Simulation summary

Formula & Space group & Theory & Remark & Energy of mixing from GeSi3 and GeSn3 in the R3m structure [meV/atom] \\
\hline
Ge2SnSi5 & R3m & RPBE & doubtful: it includes the strain energy of another functional's geometry & 71.03 \\